Computed values

Calculations on tetragonal SnMgO2 (space group #99) with rev-vdW-DF2 yield a ρ of 4.133 g/cm³, a mean NN distance of 2.102 Å, a lattice parameter along the a axis of 3.930 Å, a c lattice constant of 13.66 Å and a mean bond length between the Mg site and its 4 nearest neighbours of 1.983 Å.